formula, functional, remark, energy of the surface-bond-breaking configuration relative to the lowest-energy intact configuration [eV]
2-atom Co cluster on the TiN(111) surface terminated with a monolayer of F substituting for the next N layer, r2SCAN+rVV10, "an idealized termination; this method missed its lab check; reactions weren't searched for, so a lower one may exist", -1.55
Rh_5 on α-cristobalite SiO2(101) with 4.9 Cl/nm², r2SCAN+rVV10, "this method missed its lab check; reactions weren't searched for, so a lower one may exist", -1.14